## elemental silicon (Si), Be_i, charge +1, spin 1/2, about D3d symmetry, nucleus: Si with 4 Si at 2.35 to 2.36 Å, 3.56 Å from the atom with the most spin, mean of 6 alike
hybrid DFT (HSE06) results
remark: the isotropic part lacks core polarization
Fermi-contact hyperfine coupling a for silicon-29: -28.6 MHz
A_dip(²⁹Si) (A∥ = A_iso + 2A_dip): -1.73 MHz

## interstitial Cl in a stack of amorphous HfO2 between Ru(0001) electrodes, 1.8 Å from the electrode's outer plane at interface 1, 10.5×10¹³ per cm²
LAK results
remark: one site in one model; only its sign was checked against measurements
electron barrier shift (positive for an increase in effective work function): 0.04 eV

## NiSi2 [Fm-3m], randomly placed F atoms on Si sites, 5.8 per 100 lattice sites, or 9% of the Si sites
DFT-PBEsol results
remark: many defects may have changed form on relaxing; not fully relaxed
N(EF): 0.25 states/(eV atom)

## germanium (Ge), S_Ge–O_i center, at the measured lattice, charge +2, Cs symmetry, local vibrational mode: the highest of 3, an asymmetric Ge-O-Ge stretch
DFT-PBEsol results
harmonic wavenumber for a supercell of 64 lattice sites with single-k-point sampling: 810 cm⁻¹

## gas-phase ligand-exchange reaction HfF4 + BBr3 → HfBrF3 + BBr2F
CCSD(T)//ωB97X-D3(BJ) results
remark: not checked against measurements; part of the path wasn't followed, so the barrier may be higher; its basis overbinds saddles with such heavy atoms, so the barrier is probably too low
activation enthalpy ΔH‡ at 298 K relative to separated reactants (singlet pathway): -12.0 kJ mol⁻¹

## wurtzite ZnO [P63mc], Cu on Zn's site next to S on O's site, charge +2, C1 symmetry, local vibrational mode: the 2nd highest of 3 found about its light atoms, in a phonon gap
PBEsol at r²SCAN's lattice results
remark: its lab check passed, but had no case like this
harmonic frequency: 293 cm⁻¹

## In-Ga-Zn oxide (amorphous, 2:3:1 metal atomic ratio), O atom (neighbours Ga at 1.90 Å (which has 4 O), Zn at 2.03 Å (4 O), In at 2.08 Å (4 O), In at 2.41 Å (5 O); 2.58 Å from the defect) at an O vacancy (charge +2; the missing O was bonded to 4 In; nearest metals In at 2.0 Å, In at 2.3 Å, In at 2.3 Å, In at 2.4 Å and Ga at 3.8 Å)
DFT (r2SCAN) results
remark: not checked against measurements; a learned potential made the glass; includes a lasting rearrangement of the glass; without the cell's charged background, about 0.2 eV higher per unit of positive charge; with the core hole its sign may differ
initial-state O 1s core-level binding energy shift relative to the O average in the defect-free film: 0.97 eV
O 1s binding energy shift without final-state effects, relative to the same atom in the absence of the defect: 0.80 eV

## carbon (C) [No. 227], Co_C, charge -2, spin 3/2, about Td symmetry, nucleus: C with 4 C at 1.54 Å, 4.62 Å from the atom with the most spin, mean of 4 alike
hybrid DFT (HSE06) results
¹³C isotropic hyperfine parameter a_iso: 1.18 MHz
dipolar ¹³C hyperfine coupling constant T (A∥ = a_iso + 2T): 0.15 MHz
Voronoi spin population of the atom: 0.001 electrons

## monoclinic hafnium(IV) oxide, La_Hf–H_i center, charge 0, C1 symmetry, local vibrational mode: the 2nd highest of 2, a bend or wag of H across its bond to O
RPBE at r²SCAN's lattice results
harmonic frequency: 904 cm⁻¹

## H diffusion in fcc Al along the Σ3 (112) symmetric tilt grain boundary with tilt axis [1-10]
DFT (r2SCAN) results
remark: this method missed its lab check
ΔE_seg (reference: most stable solute site in bulk Al, negative = segregation favored): -0.34 eV

## bare Pd(111) surface, ordered monolayer of the amine C10H6F17N (R-NH2 → RNH2*, R = 1H,1H,2H,2H-perfluorodecyl), 2.54 molecules/nm², 1 per cell
optB88-vdW on rev-vdW-DF2 geometries results
remark: not checked against measurements; r2SCAN+rVV10's magnetism here may be an artefact; noisy by about 0.05 eV
work function of the bare surface: 5.58 eV

## gas-phase ligand exchange Co(acac)2 + SiH(CH3)3 → CoH(acac) + Si(CH3)3(OC(CH3)(CHC(CH3)(O))), acac: acetylacetonate
ωB97M-V//ωB97X-D3(BJ) results
remark: not checked against measurements; the saddle lies below the separated products
Δ‡H at 298 K (quartet path, vs. separated reactants): 84.6 kJ mol⁻¹

## gaseous SiCl2(SMe2), name: dichloro(dimethyl sulfide)silicon
binary-encounter-Bethe (BEB) theory on G0W0 levels//ωB97X-D3(BJ) results
remark: not checked against measurements
Maxwellian electron-impact ionization rate coefficient at Te = 2 eV: 8e-16 m³/s
Maxwellian electron-impact ionization rate coefficient at Te = 3 eV: 5.7e-15 m³/s
Maxwellian electron-impact ionization rate coefficient at Te = 5 eV: 3.4e-14 m³/s
Maxwellian electron-impact ionization rate coefficient at Te = 10 eV: 1.6e-13 m³/s

## low quartz (silicon(IV) oxide), C_O–Li_i center, net magnetization 1 μB (q = +2), 2 μB (q = +1), metastable geometry for q = +1
HISS results
remark: one charge is never the lowest (negative U); the pair isn't bound at some charges; other motions may carry the capture; one vibration describes it poorly; from an extrapolated curve; such barriers missed their lab check, and real ones can be far lower
Marcus hole-capture barrier, q = +1: 0.19 eV

## amorphous ternary oxide containing indium and gallium in a mole ratio of 1 to 1, O atom (bonded to 3 In; 2.76 Å from the defect) at interstitial H (charge -1; as a hydroxyl; nearest metals Ga at 2.3 Å, In at 2.6 Å, In at 2.7 Å, Ga at 2.7 Å and Ga at 2.7 Å)
HSE06 on r²SCAN geometries results
remark: such values missed their lab check; a learned potential made the glass; metals trap two of the electrons, and in HSE06 such forms are almost never as stable as charge +1; includes a lasting rearrangement of the glass
¹⁷O QCC (C_Q): 5.98 MHz

## moly disilicide (MoSi2) [No. 139], vacancy-mediated migration of Cd, occupying the Si lattice site, associated with a missing Si atom
DFT (r2SCAN) results
remark: not checked against measurements; may not be converged with the cell's size
solute–vacancy binding enthalpy at 0 K (positive when the pair is bound): -0.12 eV